First-principles data

Calculations on a neutral gallium-on-arsenic antisite defect (next to 3 Ga and 1 In) in InGa2As3 [P3m1, no. 156] (24-atom cell, from the pure elements) with PBE+D3 (remark: doubtful: it includes the strain energy of another functional's geometry) yield an E_f of 1.6 eV.